{"formula": "Nb3Ni3Ga2", "sg": "Cmcm", "case": "(114) surface, non-spin-polarized", "xc": "r2SCAN", "work function [eV]": 4.6}
{"formula": "NbTe5", "sg": "Cmcm", "case": "(041) surface", "xc": "r2SCAN+rVV10", "work function [eV]": 4.4}
{"formula": "RhAuBe2", "sg": "Fm-3m", "case": "(100) surface", "xc": "r2SCAN", "work function [eV]": 4.5}
{"formula": "1T-SiTe2", "sg": "P-3m1", "case": "(0001) surface", "xc": "r2SCAN+rVV10", "work function [eV]": 5.1}